First-principles data

When the (110) surface of Pd16Se7 (space group I-43m) is calculated with the study of adsorption in HSE06+D4 (starting from r2SCAN's structures), the E_ads(C) from HSE06+D4 is 2.99 eV.
We ran the study of adsorption in HSE06+D4 (starting from r2SCAN's structures) on the (0001) surface of RuIr3Te8 (space group P-3m1) and found that its E_ads(C) from HSE06+D4 is 3.45 eV, its adsorption energy E_ads of CH3 calculated using HSE06 with the D4 dispersion correction is 0.47 eV and its E_ads(C) − E_ads(CH3) (HSE06+D4) is 2.98 eV.